Simulation summary

At the DFT (PBE) level, the (0001) surface of Ti [P6/mmm] (3.7 Å film) shows a calculated electronic band gap of 0.0 eV. Experimentally, bulk Ti (hexagonal) has a band gap of 0 eV (a metal, no gap).

According to DFT-LDA, PdMg$_3$ [Pm-3m] has a calculated electronic band gap of 0.0 eV.